SnBa3O5 in I4/mcm, tetragonal was studied in HSE06, where its calculated least direct gap equals 2.89 eV and its calculated band gap with spin-orbit coupling equals 2.88 eV.
Within an optimally tuned hybrid (PBE-based, with a spin-orbit correction), Zr3Y4O12 in P-1, triclinic is found to have a calculated excess of the least direct gap over the band gap, by the optimally tuned hybrid of 0.14 eV.